Calculated properties

NiFe₂Mn (space group P4/mmm), +1.6% biaxial (001) strain at constant perpendicular cell length; PBEsol+DMFT; largest lasting moment of a d shell in the paramagnet 1.238 μB; largest instantaneous moment of a d shell 2.264 μB; mass enhancement of the quasiparticles 2.561
ZnCu₂Ni₆ (space group Fmmm); PBEsol+DMFT; largest lasting moment of a d shell in the paramagnet 0.246 μB; largest instantaneous moment of a d shell 1.008 μB; mass enhancement of the quasiparticles 2.030
MoNb₄Hf₄ (space group I4/mmm), at the lattice parameters of Ta₄Nb₄Mo; PBEsol+DMFT; largest lasting moment of a d shell in the paramagnet 0.144 μB; largest instantaneous moment of a d shell 1.739 μB; mass enhancement of the quasiparticles 1.071
VTlS₂O₈ (space group C2/m); PBEsol+DMFT; largest lasting moment of a d shell in the paramagnet 1.972 μB; largest instantaneous moment of a d shell 2.151 μB
MnCrHf₂ (space group Fm-3m); PBEsol+DMFT; largest lasting moment of a d shell in the paramagnet 1.871 μB; largest instantaneous moment of a d shell 2.580 μB; mass enhancement of the quasiparticles 2.677
TiBaSe₃ (space group P4mm); PBEsol+DMFT; largest lasting moment of a d shell in the paramagnet 0.010 μB; largest instantaneous moment of a d shell 1.497 μB; mass enhancement of the quasiparticles 1.051
Pd₃Cu₅Co (space group Imm2), under 10 GPa; PBEsol+DMFT; largest lasting moment of a d shell in the paramagnet 1.702 μB; largest instantaneous moment of a d shell 1.872 μB
L10-ordered GaMn, +2% uniaxial strain parallel to [110]; PBEsol+DMFT (remark: not the ground state); largest lasting moment of a d shell in the paramagnet 2.397 μB; largest instantaneous moment of a d shell 2.864 μB
Y5Ti3N8 (space group R-3m); PBEsol+DMFT; largest lasting moment of a d shell in the paramagnet 0.073 μB; largest instantaneous moment of a d shell 1.360 μB; mass enhancement of the quasiparticles 1.121
Al₂CoIr₂FeZr₂ (space group P-4m2); PBEsol+DMFT; largest lasting moment of a d shell in the paramagnet 0.612 μB; largest instantaneous moment of a d shell 1.695 μB; mass enhancement of the quasiparticles 1.886
W₃VS₇Te (space group P3m1); PBEsol+DMFT; largest lasting moment of a d shell in the paramagnet 0.519 μB; largest instantaneous moment of a d shell 1.825 μB; mass enhancement of the quasiparticles 1.468
FeYC₂ (space group Amm2); PBEsol+DMFT; largest lasting moment of a d shell in the paramagnet 0.523 μB; largest instantaneous moment of a d shell 1.812 μB; mass enhancement of the quasiparticles 1.521
Pd₅Ge (space group C2/m); PBEsol+DMFT; largest lasting moment of a d shell in the paramagnet 0.023 μB; largest instantaneous moment of a d shell 0.691 μB; mass enhancement of the quasiparticles 1.060
Ba2Mn2O5 (space group P4/mmm); PBEsol+DMFT (remark: not the ground state); largest lasting moment of a d shell in the paramagnet 3.840 μB; largest instantaneous moment of a d shell 3.941 μB
Bi₂FeTb₆ (space group P-62m); PBEsol+DMFT; largest lasting moment of a d shell in the paramagnet 0.492 μB; largest instantaneous moment of a d shell 1.924 μB; mass enhancement of the quasiparticles 1.113
CoIr₂Fe (space group Pmmn), +1% biaxial strain parallel to (001); PBEsol+DMFT; largest lasting moment of a d shell in the paramagnet 1.401 μB; largest instantaneous moment of a d shell 2.201 μB; mass enhancement of the quasiparticles 2.241